First-principles data

| compound | symmetry | method | energy difference ΔE with respect to the Pc phase [meV/atom] |
|---|---|---|---|
| HfZrO4 | Cmmm | PET-MAD-S 1.6 (machine-learned potential) | 34.38 |
| HfTiO₄ | I4₁/a, tetragonal | DFT-LDA | 2.26 |